Calculated properties

At the r²SCAN level, cubic CaF2 in Fm-3m (fluorite structure, (001)[110] shear, other stress components relaxed) (remark: not checked against measurements; approximate; only a few wavevectors were tested) shows a critical true stress σc (phonon instability occurs first) of 5.37 GPa and a γ_eng at first instability of 17.6 %.
According to r²SCAN, rhombohedral Al2O3 in R-3c (corundum lattice, equal triaxial tensile stress) (remark: not checked against measurements; approximate; only a few wavevectors were tested) has a true stress at the onset of the first instability (elastic) of 40.0 GPa and an average nominal linear strain at the onset of instability of 9.2 %.
At the r²SCAN level, tetragonal WSi2 in I4/mmm (C11b-type, [100] tensile test with a constant 2 GPa hydrostatic tensile preload, lateral and shear stresses relaxed, stress and strain zeroed at the preload) (remark: not checked against measurements; approximate; only a few wavevectors were tested) shows a critical true stress σc (phonon instability occurs first) of 37.3 GPa and a critical engineering tensile strain εc for the first lattice instability of 13.4 %.
According to r²SCAN, Al in Fm-3m (in compression along [111], other stresses relaxed) (remark: not checked against measurements; approximate; only a few wavevectors were tested) has a critical true stress σc (phonon instability occurs first) of 19.1 GPa and a compressive strain (L0 − L)/L0 at the first loss of stability of 13.6 %.
At the r²SCAN level, monoclinic Ga2O3 in C2/m (monoclinic β-Ga₂O₃ type, a > c > b, β = 104°, under uniaxial compressive stress along [010]) (remark: not checked against measurements; approximate; only a few wavevectors were tested) shows a true stress at the onset of the first instability (elastic) of 42.0 GPa and a compressive strain (L0 − L)/L0 at the first loss of stability of 11.0 %.
At the r²SCAN level, cubic TiN in Fm-3m (stretched along [111] with all other stress components relaxed to a constant 4 GPa hydrostatic pressure, stress and strain in excess of their hydrostatic values) (remark: not checked against measurements; approximate; only a few wavevectors were tested) shows a critical true stress σc (phonon instability occurs first) of 67.1 GPa and a critical engineering tensile strain εc for the first lattice instability of 16.3 %.
According to r²SCAN, CoSi2 in Fm-3m (fluorite-type structure, in biaxial tension in (100), equal strains in the plane, free along its normal) (remark: not checked against measurements; approximate; only a few wavevectors were tested) has a critical true stress σc (phonon instability occurs first) of 26.3 GPa and a biaxial engineering strain at first instability of 13.3 %.
According to r²SCAN, hexagonal Ru in P6_3/mmc (uniaxial strain εzz, z ⊥ (10-10), εxx = εyy = εxy = 0) (remark: not checked against measurements; approximate; only a few wavevectors were tested) has a critical true stress σc (phonon instability occurs first) of 45.4 GPa and a critical engineering tensile strain εc for the first lattice instability of 13.3 %.
At the r²SCAN level, cubic Ge in Fd-3m (stretched along [100] with all other stress components relaxed to a constant 8 GPa hydrostatic pressure, stress and strain in excess of their hydrostatic values) (remark: not checked against measurements; approximate; only a few wavevectors were tested) shows a true stress at the onset of the first instability (elastic) of 22.1 GPa and a critical engineering tensile strain εc for the first lattice instability of 21.9 %.
At the r²SCAN level, cubic PtAl2 in Fm-3m (fluorite structure, (001)[100] shear, other stress components relaxed) (remark: not checked against measurements; approximate; only a few wavevectors were tested) shows a critical true stress σc (phonon instability occurs first) of 3.29 GPa and a γ_eng at first instability of 8.8 %.
According to r²SCAN, cubic Ta in Im-3m (shear plane (112), shear direction [-1-11], constant isotropic confining pressure 4 GPa, all other stresses relaxed, stress and strain zeroed after pressurization) (remark: not checked against measurements; approximate; only a few wavevectors were tested) has a critical true stress σc (phonon instability occurs first) of 6.39 GPa and a γ_eng at first instability of 15.9 %.
According to r²SCAN, cubic NiAl in Pm-3m (under uniaxial compression along [111], all other stress components relaxed) (remark: not checked against measurements; approximate; only a few wavevectors were tested) has a critical true stress σc (phonon instability occurs first) of 64.7 GPa and a compressive strain (L0 − L)/L0 at the first loss of stability of 11.6 %.